First-principles data

Hf3Cu4Si2 in P-62m | r2SCAN meta-GGA (remark: metallic, and in good metals electrons carry most of the heat) | electronic thermal conductivity LσT at room temperature (Wiedemann–Franz) 14 W/(m·K) | B/G 1.79 | longitudinal acoustic velocity 5.18 km s⁻¹ | transverse wave speed c_T 2.93 km s⁻¹ | mean sound velocity v_m 3.26 km s⁻¹ | Debye temperature (Θ_D) 394 K | glass limit of κ_lat 1.0 W/(m·K)
AmI5 in Cm | r2SCAN+rVV10 | minimum I–I interatomic distance 2.81 Å | minimum Am–I interatomic distance 3.11 Å